* elemental iron (Fe), (0001) surface slab, roughly 10 Å in thickness, outermost Fe sites occupied by Ru: optB88-vdW magnetic moment 0.11 μB/atom
* monoclinic TiPtSe2Te2 (#6), neutral titanium interstitial, supercell of 24 atoms: PBE+D3(BJ) density of states within about 0.4 eV of the Fermi level 0.395 states/eV per atom
* In3Ga3AsP5 (Cm): r2SCAN meta-GGA electron effective mass 0.10 m_e
* orthorhombic GeSiO4 (#65), substitutional nitrogen impurity at the oxygen site (next to 2 Ge and 1 Si), 1/16 substitution: HSE06@PBE (remark: doubtful) calculated widest gap near the Fermi level 2.545 eV